At the HSE06 level, Ba2SnSb2 (space group Immm) shows a theoretical band gap with spin-orbit coupling of 0.00 eV. At the r2SCAN level, MnPt5Zn6 (space group Cmmm) shows a theoretical band gap with spin-orbit coupling of 0.00 eV. According to r2SCAN, Au4AlSn5 (space group C2/m) has a theoretical band gap with spin-orbit coupling of 0.00 eV. According to r2SCAN, orthorhombic VRh<sub>5</sub>Ir<sub>6</sub> (space group Immm, No. 71) has a theoretical band gap with spin-orbit coupling of 0.00 eV. According to r2SCAN, RaCrN3 (space group P21/m) has a theoretical band gap with spin-orbit coupling of 0.00 eV. At the r2SCAN level, monoclinic Ti<sub>2</sub>Ta<sub>4</sub>C<sub>3</sub>P<sub>3</sub> (space group C2/c, No. 15) shows a theoretical band gap with spin-orbit coupling of 0.00 eV. According to HSE06, tetragonal PtSn<sub>5</sub>Se<sub>4</sub> (space group I4/mmm, No. 139) has a theoretical band gap with spin-orbit coupling of 0.00 eV. At the r2SCAN level, rhombohedral Sc<sub>4</sub>PdPt<sub>2</sub>Zn (space group R-3m, No. 166) shows a theoretical band gap with spin-orbit coupling of 0.00 eV.